{"compound": "BeCdSn2P4 (1 0 0)", "space_group": "I-4", "method": "the study of adsorption in HSE06 (starting from r2SCAN's structures)", "E_ads of CO (HSE06) [eV]": -0.34}
{"compound": "Ti2Ni21B6", "space_group": "Fm-3m", "method": "r2SCAN", "remark": "the magnetic order is undecided", "largest local moment [Bohr magnetons]": 0.21, "magnetic polarization J [T]": 0.03, "absolute spin polarisation at the Fermi level [%]": 8, "E(lowest non-FM order) − E(FM) [meV per magnetic atom]": 2}